{"compound": "Be2Br2I4Zn", "space_group": "Ibam, no. 72", "method": "rev-vdW-DF2", "net magnetic moment [μB/atom]": 0.00}
{"compound": "Cl2Ga4Te7", "space_group": "P2/m, no. 10", "method": "r2SCAN+rVV10", "net magnetic moment [μB/atom]": 0.00}
{"compound": "disilver selenide (Ag2Se)", "space_group": "R-3m, no. 166", "method": "r2SCAN+rVV10", "net magnetic moment [μB/atom]": 0.00}
{"compound": "AuBiLi", "space_group": "F-43m, no. 216", "method": "r2SCAN", "net magnetic moment [μB/atom]": 0.00}
{"compound": "HfK2Se3", "space_group": "P-31m, no. 162", "method": "r2SCAN+rVV10", "net magnetic moment [μB/atom]": 0.00}
{"compound": "RuSiY", "space_group": "P4/nmm, no. 129", "method": "r2SCAN", "net magnetic moment [μB/atom]": 0.00}
{"compound": "BCaRh6Si3", "space_group": "P-6m2, no. 187", "method": "r2SCAN", "net magnetic moment [μB/atom]": 0.00}
{"compound": "LaSn", "space_group": "Cmcm, no. 63", "method": "r2SCAN+rVV10", "net magnetic moment [μB/atom]": 0.00}